First-principles data

r²SCAN gives CoWF6 (space group R-3, #148) (lattice parameters set to MnWF6 values) (remark: doubtful: it relaxed to a cell whose proportions differ from the given one's by over 8%) a largest spin moment on one atom of 2.653 μB.
PBEsol gives AlPO4 (space group I-4, #82) a formation energy of -2.7 eV/atom. In experiments on AlPO4 (phase not stated), the formation enthalpy is -1733.8 kJ/mol (single crystal, 298 K).
r²SCAN gives Zr2WN3 (space group Immm, #71) a lowest optical phonon at the zone centre (negative if imaginary) of -121.1 cm⁻¹.
r²SCAN predicts that CrTiTaC3 (space group Imm2, #44) has a magnetic moment of 0.4 μB/atom.
LDA predicts that Pt2AuCu3 (space group P4/mmm, #123) (remark: doubtful: it includes the strain energy of another functional's geometry) has a formation energy of -0.1 eV/atom.
PET-OMAD-S (machine-learned potential) gives γ-TiCu (space group P4/nmm) (+4.5% shear strain between [100] and [001]) (remark: without LO-TO splitting) a highest zone-center phonon of 308 cm-1.
LDA predicts that Na4Ag2Br3Cl3 (space group Amm2, #38) (remark: doubtful: it includes the strain energy of another functional's geometry) has a formation energy of -1.4 eV/atom.
PET-MAD-S 1.6 (machine-learned potential) predicts that Hf3TiRh2 (space group P4mm) has a volume of 18 Å³/atom.